Computed values

According to r2SCAN with HSE06 band edges, S on the P site in strontium phosphide (Sr3P14) in P21/c, monoclinic (site 4e at 0.43 0.55 0.82) (remark: further charges may be stable) has a charge-state transition level (+/0) referenced to the VBM of 1.51 eV, a charge-state transition level (+/0) under the CBM of 1.03 eV, a charge-state transition level (0/−) referenced to the VBM of 1.73 eV and a charge-state transition level (0/−) under the CBM of 0.81 eV. At the r2SCAN with HSE06 band edges level, N on the S site in Na2Ba2UO2S4 in P-1, triclinic (site 2i at 0.1 0.2 0.62) shows a charge-state transition level (+/0) referenced to the VBM of 0.32 eV, a charge-state transition level (+/0) under the CBM of 2.24 eV, a charge-state transition level (0/−) referenced to the VBM of 0.86 eV and a charge-state transition level (0/−) under the CBM of 1.70 eV. According to DFT-HSE06, Ca on Al's site next to a vacancy of Al in wurtzite AlN in P63mc (remark: Ca_Al–v_Al(+2) can rearrange into a lower defect; the host may rearrange around Ca_Al–v_Al(+2); Ca_Al–v_Al can rearrange into a lower defect; v_Al can rearrange into a lower defect) has a complex binding energy (Ca_Al^{+} + Va_Al^{+} ⇌ (Ca_Al-Va_Al)^{2+}, positive means attraction) of 2.07 eV. At the DFT-r2SCAN level, the (110) facet of zirconium germanate (ZrGeO4) in I41/a, tetragonal (outermost layer O, subsurface O and ZrGe) shows a computed E_gap at the surface of 3.58 eV.